DFT results

At the DFT (r2SCAN) level, an O atom (bonded to 1 Ga and 2 Zn; 2.81 Å from the defect) at interstitial H (charge -1; as a hydroxyl; nearest metals Zn at 2.4 Å, Zn at 2.4 Å, Zn at 2.5 Å, Zn at 2.6 Å and Ga at 2.7 Å) in a-GaZnO (Ga:Zn = 1:1) (remark: such values missed their lab check; a learned potential made the glass; metals trap two of the electrons; includes a lasting rearrangement of the glass) shows a ¹⁷O quadrupolar coupling constant C_Q of 4.93 MHz and a η (EFG) of 0.23.
At the HSE06 on r2SCAN geometries level, an O atom (bonded to 3 In; 3.10 Å from the defect) at an O vacancy holding one H (charge -1; as H on metal; the missing O was bonded to 4 In; nearest metals In at 2.0 Å, In at 2.5 Å, In at 2.5 Å, Ga at 2.7 Å and In at 3.2 Å) in amorphous phase of In-Ga-Zn-O with 10:1:1 cation stoichiometry (remark: such values missed their lab check; a learned potential made the glass; it may ionize in a larger cell; metals trap two of the electrons, and in HSE06 such forms are almost never as stable as charge +1; includes a lasting rearrangement of the glass) shows a ¹⁷O quadrupolar coupling constant C_Q of 3.76 MHz.